We ran LDA on r²SCAN+rVV10 geometries on an M-phase (P21/c) ZrO$_{2}$ (100) film with 2 layers of metal ions and vacuum on both sides (clean slab) (remark: not checked against measurements) and found that its surface energy (mean of both faces) is 1.69 J/m2, its energy relative to the bulk monoclinic (P21/c) phase is 1460.4 meV per cation and its magnitude of the difference between its faces' vacuum levels is 0.00 eV.